SiH2Cl2 on the bare aluminum (111) surface, coverage 0.91 per nm², intact
functional: r2SCAN+rVV10
remark: partly dissociated, with a bond stretched by over 18%; at best metastable, as a reacted form is lower in r2SCAN+rVV10
shortest bond from adsorbate Si to surface Al: 2.52 Å
shortest bond from adsorbate Cl to surface Al: 2.34 Å
largest change in Si-Cl bond length on adsorption: 0.414 Å
largest change in Si-H bond length on adsorption: 0.013 Å

m-HfO2, defect pair of a La-on-Hf substitution and an O monovacancy (La_Hf–V_O), charge +2, spin 1/2, on the O site with 3 Hf at a mean 2.08 Å, about C1 symmetry, nucleus: Hf with 7 O at 2.04 to 2.21 Å, 2.19 Å from the atom with the most spin
functional: DD-PBE0 on HSE06 geometries
net spin on the atom (in its Voronoi cell): -0.010 electrons

β-Si3N4(0001) substrate with reactive-site densities of 6.0 NH2/nm² and 6.0 NH/nm², reaction N-HfCl3* + N2H4 → N-HfCl2(NHNH2)* + HCl (co-reactant's ligand exchange; following N-H* + HfCl4 → N-HfCl3* + HCl; the grafted Hf is bonded to one N and three NH2 of the surface), 1.50 nm² cell
functional: RPBE//r2SCAN+rVV10
remark: not checked against measurements
adsorption energy before reaction (negative if bound): -0.11 eV
reaction energy (from the separated reactants to the separated products): 1.17 eV
reaction energy (from the separated reactants to the separated products, at the best site found): 1.11 eV
reaction energy (from the separated reactants to the adsorbed products, before desorption): 0.97 eV
desorption energy of the gaseous product: 0.20 eV

amorphous In-Ga-Zn oxide (In:Ga:Zn = 1:1:4), Zn atom (neighbours O at 1.91, 1.91 and 1.99 Å; nearest metal Zn at 2.91 Å; 3.92 Å from the defect) at an O vacancy (charge +2; the missing O was bonded to 2 In, 1 Ga and 1 Zn; nearest metals In at 1.9 Å, Zn at 2.0 Å, Ga at 2.4 Å, In at 2.6 Å and Zn at 3.2 Å)
functional: HSE06 ΔSCF on r2SCAN geometries
remark: not checked against measurements; a learned potential made the glass; without the cell's charged background, about 0.2 eV higher per unit of positive charge
core-level Zn 2p binding-energy shift (relative to its element's mean in the defect-free film): 0.79 eV

gas-phase reaction ZrEt4 + H2O → ZrEt3(OH) + C2H6
functional: transition-state theory on r2SCAN-D4//PBE0-D3(BJ)
remark: not checked against measurements; the reactants first form a complex; the barrier from the reactants' complex may be much higher
log10 of the rate per molecule in s⁻¹ under 100 Pa of the co-reactant (200 °C): 4.3
log10 of the rate per molecule in s⁻¹ under 100 Pa of the co-reactant (300 °C): 3.8
log10 of the rate per molecule in s⁻¹ under 100 Pa of the co-reactant (400 °C): 3.5

(110)-oriented silicon in which every top surface atom carries one H atom, etch step (*Si)(*SiH)2SiCl + HCl(g) → (*SiH)2SiCl2 + *SiH (HCl breaking the Si-Si back bond), 1.25 nm² cell
functional: RPBE//r2SCAN+rVV10
remark: not checked against measurements
adsorption energy before reaction (negative if bound): 0.00 eV
reaction energy (from the separated reactants to the product): -0.10 eV

reaction Mo(N(CH3)2)4* + O* → Mo(CH3NCH2)(N(CH3)2)3* + OH* on Mo(321)
functional: harmonic transition-state theory on rev-vdW-DF2
remark: this method missed its lab check on barriers
log10 of the forward rate constant in s⁻¹ (200 °C, per site at unit coverages): 4.0
log10 of the forward rate constant in s⁻¹ (300 °C, per site at unit coverages): 5.7
log10 of the forward rate constant in s⁻¹ (400 °C, per site at unit coverages): 6.9
log10 of the backward rate constant in s⁻¹ (300 °C, per site at unit coverages): 4.9

gas-phase ligand exchange CuCl + Al(N(CH3)2)3 → Cu(N(CH3)2) + Al(N(CH3)2)2Cl
functional: ωB97M-V//ωB97X-D3(BJ)
remark: not checked against measurements
reaction enthalpy at 298 K: 71.3 kJ/mol
Gibbs energy of reaction at 100 °C and 1 bar: 58.1 kJ/mol
Gibbs energy of reaction at 200 °C and 1 bar: 54.3 kJ/mol
Gibbs energy of reaction at 300 °C and 1 bar: 50.5 kJ/mol
Gibbs energy of reaction at 400 °C and 1 bar: 46.7 kJ/mol

reaction Al(iPr-amd)* → Al* + iPr-amd* on Al/Co-terminated CoAl(110), iPr-amd: N,N'-diisopropylacetamidinate
functional: optB88-vdW//rev-vdW-DF2
remark: this method puts whole depositions too far uphill
reaction energy (each species adsorbed separately): 1.03 eV

a Ge dangling bond (backed by three Ge) near the interface of GeO2 on Ge(001) (model 2), 2.3 Å into the Ge from interface 1
functional: HSE
remark: one site in one model; this method failed its lab check on Si and SiC
effective correlation energy U (charge 0): 0.22 eV

aqueous conversion of [Hf(C2O4)(OH)3(H2O)]⁻ (distorted octahedral, singlet, ligand bound by 2 carboxyl O) to [Hf(C2O4)(OH)3]⁻ (trigonal bipyramidal, singlet, ligand bound by 2 carboxyl O), balanced by liquid water; ligand, in any protonation state: oxalate
functional: ωB97M-V/SMD//B3LYP-D4 with no outer waters
remark: not checked against measurements
standard Gibbs energy change at 25 °C: 21.5 kJ/mol

the gas-phase ion-pair formation e⁻ + Ir(allyl) → Ir⁻ + allyl⁺ + e⁻
functional: ωB97M-V//ωB97X-D3(BJ)
remark: not checked against measurements; includes a large, rough spin-orbit shift
thermochemical threshold energy at 0 K: 9.53 eV

restructured, hydroxylated h-La2O3(0001) surface bearing OH, after uptake of 3.3 HF molecules per nm², 1.20 nm² cell
functional: r2SCAN+rVV10
remark: a rebuilt layer, which a real surface needn't reach; from a provisional projection
mean F-La ICOHP (added F bonded to 2 La): -2.98 eV
mean F-La bond order ICOBI (added F bonded to 2 La): 0.35

Si4O5N2 on (001) silicon, Si atom (bonded to 3 O at 1.60 to 1.63 Å and 1 Si at 2.33 Å; 0.7 Å into the Si from the interface) in a stack
functional: r2SCAN ΔSCF on HSE06 geometries
remark: atoms' shifts narrowly missed their lab check; one small model of the interface; the frozen core made Si's shifts 12% too large in test molecules
core-level Si 2p binding-energy shift (relative to the mean line inside the Si): 2.05 eV

Se/h-BN (one atom on a pristine free-standing monolayer)
functional: transition-state theory on RPBE-D3(0) on r2SCAN+rVV10 geometries
remark: not checked against measurements; bonds of the sheet break open; the atom probably desorbs more easily than it passes; rough, by a factor of ten or more; no tunnelling
log10 of the rate of crossing the barrier through the sheet in s⁻¹ (from where it lands, 25 °C): -107.5
log10 of the rate of crossing the barrier through the sheet in s⁻¹ (from where it lands, 400 °C): -41.2

ZnInGaO4 (R3m), Sb on Zn's site, ordered model, charge +1, no free-carrier scattering, 1e20 defects/cm³
functional: r2SCAN + T-matrix and Boltzmann transport
remark: this method missed its lab check on dopants that give free carriers; the defect's scattering is probably a little low; the real, disordered material conducts heat much less well
lattice thermal conductivity at 300 K (perpendicular to c): 14.1 W/(m K)
lattice thermal conductivity at 300 K (along c): 9.48 W/(m K)